Crystal & Space group & System & Theory & Height above the unrelaxed step edge [Å] & Offset from the unrelaxed step edge towards the lower terrace [Å] & Shortest F-Ti distance [Å] \\
\hline
TiN & Fm-3m & adsorbed atomic F on the (100) surface, unreconstructed, with the step along [010], on the vicinal (501) surface with terraces 10.5 Å wide, one F per 8.4 Å of step, with F at the step, bonded to 1 Ti of the step's edge and 1 Ti of the step's foot & DFT-PBEsol & -0.02 & 1.89 & 2.04 \\